Computed values

Task: estimate the r2SCAN-D4//ωB97X-D3(BJ) result for the gas-phase dissociative ionization e⁻ + PH2(SH) → PH(SH)⁺ + H + 2 e⁻ (remark: not checked against measurements).
Answer: thermochemical threshold energy at 0 K 11.32 eV

Task: estimate the r2SCAN-D4//ωB97X-D3(BJ) result for the gas-phase dissociative ionization e⁻ + FeCpCl(CO) → FeCl(CO) + Cp⁺ + 2 e⁻ (remark: not checked against measurements; a ground state's spin is unsure).
Answer: thermochemical threshold energy at 0 K 10.85 eV

Task: estimate the PBE0-D3(BJ)//ωB97X-D3(BJ) result for the gas-phase ion-pair formation e⁻ + CuCl(PF3) → Cu(PF3)⁺ + Cl⁻ + e⁻ (remark: not checked against measurements).
Answer: thermochemical threshold energy at 0 K 7.88 eV

Task: estimate the ωB97M-V//ωB97X-D3(BJ) result for the gas-phase dissociative ionization e⁻ + NEtMe → MeN=CH2 + CH3⁺ + 2 e⁻ (parent molecule: ethylmethylaminyl radical) (remark: not checked against measurements).
Answer: thermochemical threshold energy at 0 K 10.78 eV

Q: What does B2GP-PLYP-D3(BJ)//ωB97X-D3(BJ) give for electron attachment to an isolated RuO(OH)2 molecule with dissociation into neutral RuO(OH) and the OH⁻ anion (remark: not checked against measurements; a ground state's spin is unsure)?
A: The thermochemical threshold energy at 0 K is 1.63 eV.

Q: What does CCSD(T)//ωB97X-D3(BJ) give for H atom elimination from C2H5Cl upon gas-phase electron capture to leave the CH3CHCl⁻ anion (parent molecule: chloroethane) (remark: not checked against measurements)?
A: The thermochemical threshold energy at 0 K is 3.60 eV.

Task: estimate the ωB97M-V//ωB97X-D3(BJ) result for O⁻ production by DEA to gas-phase OsOCl2 with OsCl2 as the neutral fragment (remark: not checked against measurements; unsure, as CCSD(T) disagrees).
Answer: thermochemical threshold energy at 0 K 3.92 eV

Q: What does B2GP-PLYP-D3(BJ)//ωB97X-D3(BJ) give for S atom elimination from ReS3 upon gas-phase electron capture to leave the ReS2⁻ anion (remark: not checked against measurements; spin-contaminated)?
A: The thermochemical threshold energy at 0 K is 2.68 eV.

Task: estimate the CCSD(T)//ωB97X-D3(BJ) result for the process CHClBr(g) + e⁻ → CClBr(g) + H⁺(g) + 2e⁻ (remark: not checked against measurements).
Answer: thermochemical threshold energy at 0 K 17.23 eV

Q: What does ωB97M-V//ωB97X-D3(BJ) give for the process InO(OH)(g) + e⁻ → In(OH)(g) + O⁺(g) + 2e⁻ (remark: not checked against measurements)?
A: The thermochemical threshold energy at 0 K is 16.02 eV.

Task: estimate the CCSD(T)//ωB97X-D3(BJ) result for the gas-phase dissociative ionization e⁻ + GaMe2Cl → GaMeCl + CH3⁺ + 2 e⁻ (remark: not checked against measurements).
Answer: thermochemical threshold energy at 0 K 13.04 eV

Task: estimate the r2SCAN-D4//ωB97X-D3(BJ) result for the gas-phase dissociative electron attachment e⁻ + InMe3(CO) → InMe2(CO)⁻ + CH3 (remark: not checked against measurements).
Answer: thermochemical threshold energy at 0 K 1.17 eV

Task: estimate the r2SCAN-D4//ωB97X-D3(BJ) result for Au⁻ production from gas-phase AuO by electron attachment with O atom loss (remark: not checked against measurements; includes a large, rough spin-orbit shift).
Answer: thermochemical threshold energy at 0 K 0.39 eV

Task: estimate the B2GP-PLYP-D3(BJ)//ωB97X-D3(BJ) result for the gas-phase dissociative ionization e⁻ + GaMe(tBu) → Ga(tBu) + CH3⁺ + 2 e⁻ (remark: not checked against measurements).
Answer: thermochemical threshold energy at 0 K 11.20 eV

Task: estimate the CCSD(T)//ωB97X-D3(BJ) result for the gas-phase dissociative ionization e⁻ + GaCl2(SMe) → GaCl(SMe) + Cl⁺ + 2 e⁻ (remark: not checked against measurements).
Answer: thermochemical threshold energy at 0 K 17.16 eV

Task: estimate the ωB97M-V//ωB97X-D3(BJ) result for the gas-phase dissociative ionization e⁻ + InMe(CF3) → InMe + CF3⁺ + 2 e⁻ (remark: not checked against measurements).
Answer: thermochemical threshold energy at 0 K 10.17 eV

Q: What does r2SCAN-D4//ωB97X-D3(BJ) give for the reaction BiCl3(g) + e⁻ → BiCl2⁺(g) + Cl⁻(g) + e⁻ (remark: not checked against measurements)?
A: The thermochemical threshold energy at 0 K is 7.91 eV.

Q: What does r2SCAN-D4//ωB97X-D3(BJ) give for the gas-phase dissociative ionization e⁻ + Si(vinyl)F2 → SiF2⁺ + C2H3 + 2 e⁻ (remark: not checked against measurements)?
A: The thermochemical threshold energy at 0 K is 12.68 eV.

Q: What does r2SCAN-D4//ωB97X-D3(BJ) give for the gas-phase dissociative ionization e⁻ + Sn(tBu)(NMe2) → Sn(NMe2)⁺ + tBu + 2 e⁻ (remark: not checked against measurements)?
A: The thermochemical threshold energy at 0 K is 8.03 eV.

Task: estimate the r2SCAN-D4//ωB97X-D3(BJ) result for the gas-phase dissociative electron attachment e⁻ + SiH(NSi2H6) → Si(NSi2H6)⁻ + H (remark: not checked against measurements).
Answer: thermochemical threshold energy at 0 K 1.97 eV

Task: estimate the CCSD(T)//ωB97X-D3(BJ) result for the process SOCl(g) + e⁻ → SCl(g) + O⁺(g) + 2e⁻ (remark: not checked against measurements).
Answer: thermochemical threshold energy at 0 K 18.20 eV

Q: What does ωB97M-V//ωB97X-D3(BJ) give for F atom elimination from CF2CFCF2 upon gas-phase electron capture to leave the CF2CFCF⁻ anion (parent molecule: pentafluoroallyl radical) (remark: not checked against measurements)?
A: The thermochemical threshold energy at 0 K is 2.84 eV.

Task: estimate the r2SCAN-D4//ωB97X-D3(BJ) result for the gas-phase dissociative electron attachment e⁻ + HfCl4(PH3) → HfCl3(PH3) + Cl⁻ (remark: not checked against measurements).
Answer: thermochemical threshold energy at 0 K 1.49 eV

Q: What does r2SCAN-D4//ωB97X-D3(BJ) give for the gas-phase dissociative ionization e⁻ + SnOF2 → SnOF⁺ + F + 2 e⁻ (remark: not checked against measurements; a ground state's spin is unsure)?
A: The thermochemical threshold energy at 0 K is 13.80 eV.

Task: estimate the CCSD(T)//ωB97X-D3(BJ) result for the gas-phase dissociative ionization e⁻ + IrOF4 → IrF4 + O⁺ + 2 e⁻ (remark: not checked against measurements; some of this molecule's thresholds have a large triples correction).
Answer: thermochemical threshold energy at 0 K 16.25 eV

Q: What does B2GP-PLYP-D3(BJ)//ωB97X-D3(BJ) give for the gas-phase dissociative electron attachment e⁻ + Nb(NtBu)Cl → NbCl + NtBu⁻ (remark: not checked against measurements)?
A: The thermochemical threshold energy at 0 K is 5.58 eV.

Task: estimate the ωB97M-V//ωB97X-D3(BJ) result for the reaction ZrF4(NH3)(g) + e⁻ → ZrF3(NH3)⁺(g) + F⁻(g) + e⁻ (remark: not checked against measurements).
Answer: thermochemical threshold energy at 0 K 9.41 eV

Task: estimate the B2GP-PLYP-D3(BJ)//ωB97X-D3(BJ) result for the gas-phase dissociative ionization e⁻ + SiMe3(NHtBu) → SiMe2(NHtBu) + CH3⁺ + 2 e⁻ (remark: not checked against measurements).
Answer: thermochemical threshold energy at 0 K 13.56 eV

Task: estimate the PBE0-D3(BJ)//ωB97X-D3(BJ) result for TaF4(PH3)⁺ formation from gas-phase TaF5(PH3) (e⁻ + TaF5(PH3) → TaF4(PH3)⁺ + F + 2e⁻) (remark: not checked against measurements).
Answer: thermochemical threshold energy at 0 K 12.60 eV

Q: What does r2SCAN-D4//ωB97X-D3(BJ) give for the dissociative (e,2e) ionization of gas-phase HOCH2CH2OH to OH⁺ and neutral CH2CH2OH (parent molecule: ethylene glycol)?
A: The thermochemical threshold energy at 0 K is 16.75 eV.

Task: estimate the ωB97M-V//ωB97X-D3(BJ) result for the process SeH(NCO)(g) + e⁻ → Se(NCO)(g) + H⁺(g) + 2e⁻ (remark: not checked against measurements).
Answer: thermochemical threshold energy at 0 K 16.40 eV

Task: estimate the PBE0-D3(BJ)//ωB97X-D3(BJ) result for the gas-phase dissociative ionization e⁻ + SiF3(StBu) → SiF3⁺ + StBu + 2 e⁻ (remark: not checked against measurements).
Answer: thermochemical threshold energy at 0 K 13.19 eV